First-principles data

crystal	symmetry	case	functional	remark	substitution energy E_sub [eV]
palladium ditelluride	P3̄m1	Hf_Pd, 1 in 9	r2SCAN	-	-0.64
Zr₈C₅N₃	R3̄m	O_N, 1 in 6	SevenNet-l3i5 (machine-learned potential)	-	-1.69
Ba₄Ga₂O	P2₁/m	Al_Ga (7-fold site), 1 in 8	r²SCAN+SOC	doubtful: it includes the strain energy of another functional's geometry	0.48
1T-TiSe2	P-3m1	As substituting for Ti, 1 in 9	rVV10	-	3.36
Ba₃Zn₂Sn₂	C2/m	Sr_Ba (8-fold site), 1 in 12	r²SCAN+SOC	doubtful: it includes the strain energy of another functional's geometry	0.04
CsGaSe₂	C2/c	Bi_Se, 1 in 16	PBEsol	-	2.41
Pd₁₂In₃Sn	P4/mmm	Zn_In (site 1 of 2), 1 in 6	r²SCAN+SOC	doubtful: it includes the strain energy of another functional's geometry	0.75
In₃GaAs₄	Amm2	B_Ga, 1 in 4	PBEsol	-	1.90
Zr4S2Se5Te	P3m1	As substituting for S (site 1 of 2), 1 in 6	r²SCAN+D3(BJ)	-	2.74
ScMnCo₂C	P2/m	Rh_Co, 1 in 12	HSE06	doubtful: it includes the strain energy of another functional's geometry	-1.20
wolframite indium niobate	-	Ag_Nb, 1 in 4	HSE06	doubtful: it includes the strain energy of another functional's geometry	13.86
Ca3Pd9B2Sn	P-3m1	Zr substituting for Ca (12-fold site), 1 in 6	WC	doubtful: it includes the strain energy of another functional's geometry	-0.05
Ti2NbB4	Immm	Sn substituting for Nb, 1 in 5	HSE06	-	6.71
Ag₃Zn₂Al₆	R3̄m	Ga_Al (next to 9 Al and 3 Zn), 1 in 24	BEEF-vdW	doubtful: it includes the strain energy of another functional's geometry	0.13
Au2GaTe3	Cc	I substituting for Te (site 3 of 3), 1 in 18	PBEsol	-	-0.15
FeAl	Pm-3m	Nb substituting for Al, 1 in 16	PBEsol	-	-0.26
Cd₃Tl₂Sb₃	P1̄	Ga_Cd (3-fold site), 1 in 12	TM	doubtful: it includes the strain energy of another functional's geometry	0.35
zeta′-Au₅Sn	-	Ni_Sn, 1 in 4	HSE06	doubtful: it includes the strain energy of another functional's geometry	1.13
HgZn₂Se₃	Cc	Au_Hg, 1 in 6	PET-OMat-S (machine-learned potential)	-	0.78
PtCuTe4	P2/m	Co substituting for Cu, 1 in 8	LDA	doubtful: it includes the strain energy of another functional's geometry	-0.84
Sr₂AuGe₃	Fmmm	Zn_Au, 1 in 4	r²SCAN+SOC	doubtful: it includes the strain energy of another functional's geometry	0.95
MgSc₃Au₂	Pmc2₁	Pb_Mg, 1 in 4	mBEEF	doubtful: it includes the strain energy of another functional's geometry	0.08
MoSi2-type Ti₂Pd	I4/mmm	Re_Pd, 1 in 9	PET-OMat-S (machine-learned potential)	-	0.47
silver thiophosphate	Pmn2₁	Se_Ag (site 1 of 2), 1 in 12	r2SCAN	-	1.43